CdN6 (C2) / HSE (remark: without LO-TO splitting) / highest-frequency Γ mode without LO–TO splitting 2238 cm-1
RbP3 (I4/mcm) / MACE-MPA-0 (machine-learned potential) (remark: doubtful: it relaxed to a cell whose proportions differ from the given one's by over 8%) / cell volume per atom 32.1 A^3/atom
NaReCl6 (R-3) / GGA-PBEsol / spin polarisation of the electronic states near the Fermi level 99.99 % / arithmetic mean of the Voigt and Reuss shear moduli 2.90 GPa / Young's modulus E in the Hill approximation 7.55 GPa / C11 6.93 GPa / C12 3.21 GPa / C13 5.08 GPa
Ag2B2Te3Se (C2) / HSE / avg. distance from Se to its 2 NNs 2.076 Å / avg. distance from Te to its 2 NNs 2.295 Å
InO3Sc (P6_3/mmc) / GGA-PBEsol (remark: without LO-TO splitting) / highest-frequency Γ mode without LO–TO splitting 638 cm-1
MoO6TaV2 (R3), P = 7.5 GPa / GGA-PBEsol (remark: doubtful: it relaxed to a cell whose proportions differ from the given one's by over 8%) / largest local spin magnetic moment μ_spin 1.466 Bohr magnetons
O8ScV2Y (I-4m2) / r²SCAN / enthalpy of formation -3.24 eV atom⁻¹
F6HgMgNa2 (R3) / PET-MAD-S 1.6 (machine-learned potential) / incompressibility 60 GPa
Br4Hf3N4Ti (Pm) / MGGAC / mh* (harmonic average over directions) 1.069 m0
Pt3W (Pmmm) / r²SCAN / a-axis length 2.777 Å / unit-cell parameter b 3.971 Å / c 5.524 Å / density 20.96 g/cm^3 / ⟨dNN⟩ 2.716 Å
Ca3Ga2O6 (I4/mmm) / r²SCAN / a-axis length 3.766 Å / c 18.96 Å / density 4.393 g/cm^3 / ⟨dNN⟩ 2.001 Å / shortest Ga–neighbor distance in the first coordination shell 1.853 Å / distance from gallium to the furthest atom in its first coordination sphere 1.923 Å
LaO8Y3 (Cm) / r²SCAN / cell volume per atom 13.4 A^3/atom
MoMnFeAl (P4mm), +2.4% biaxial strain in the (100) plane / r²SCAN / cell volume per atom 12.8 A^3/atom
Al4P3As (R-3m) / MACE-MPA-0 (machine-learned potential) / cell volume per atom 16.7 A^3/atom
PtS3Se3Sn2 (P3m1) / HISS / theoretical smallest direct gap 2.113 eV
BeLi2S4Sn (I-4) / GGA-PBEsol (remark: without LO-TO splitting) / highest-frequency Γ mode without LO–TO splitting 530 cm-1
Co2CrNi2 (C2/m) / GGA-PBEsol (remark: doubtful) / net magnetic moment μ 0.47 Bohr magnetons per atom
Fe2MnSi (Fm-3m), uniaxially strained by -0.75% along [001] / PET-OMat-S (machine-learned potential) / strain energy Es 0.474 meV atom⁻¹ / tension-positive uniaxial stress -1.838 GPa
BaO8PbW2 (I-4m2) / PET-OMAD-S (machine-learned potential) / arithmetic mean of the Voigt and Reuss shear moduli 9.42 GPa / Young's modulus E in the Hill approximation 26.83 GPa / C11 98.63 GPa / C12 25.70 GPa / C13 39.57 GPa / C33 131.0 GPa
BaCaS2 (R-3m) / r2SCANh / theoretical smallest direct gap 3.556 eV
BaCdInPt2 (F222) / SevenNet-l3i5 (machine-learned potential) / lowest zone-center optical phonon frequency (negative if imaginary) 55.80 cm-1
TaVCu6Zn4 (I4/mmm), +2.4% shear strain between [110] and [001] / GGA-PBEsol / near-Fermi-level density of states (DOS, window half-width ≈ 0.4 eV) 0.488 states/eV per atom / strain energy Es 2.270 meV atom⁻¹ / τ 2.400 GPa
stannite Cu2ZnSiTe4 (I-42m), at 6 GPa / HSE / theoretical smallest direct gap 1.396 eV; vs measured: Cu2ZnSiTe4 (tetragonal, I-42m) at ambient pressure: band gap = 1.47 eV
AlIn2N3 (P6_3mc) / r²SCAN / cell volume per atom 13.8 A^3/atom
Ba2FeLuO6 (Fm-3m) / AM05 (remark: not the ground state) / lowest zone-center optical phonon frequency (negative if imaginary) 115.8 cm-1
Cs2PbCl2At2 (I4/mmm), at 1.5 GPa / GGA-PBEsol (remark: without LO-TO splitting) / highest-frequency Γ mode without LO–TO splitting 174 cm-1
SnSi3CGe3 (R3m) / GGA-PBEsol / cell volume per atom 19.8 A^3/atom
Ba2O8SrV2 (R-3m) / GGA-PBEsol (remark: without LO-TO splitting) / highest-frequency Γ mode without LO–TO splitting 891 cm-1
KLiMgTe2 (I-4m2) / GGA-PBEsol / enthalpy of formation -1.01 eV atom⁻¹
TiTaMo2 (F-43m) / HSE (remark: doubtful: it includes the strain energy of another functional's geometry) / enthalpy of formation -0.02 eV atom⁻¹
CdMgSSe (Pmm2), (001)-plane biaxial strain: -2.25% / r²SCAN / cell volume per atom 19.9 A^3/atom
HfMg2Pt4ScSr2 (C222) / mBEEF / near-Fermi-level density of states (DOS, window half-width ≈ 0.4 eV) 0.542 states/eV per atom / SrMgScPt2–SrMgHfPt2 mixing energy (I-4m2 endmembers as reference) -9.476 meV atom⁻¹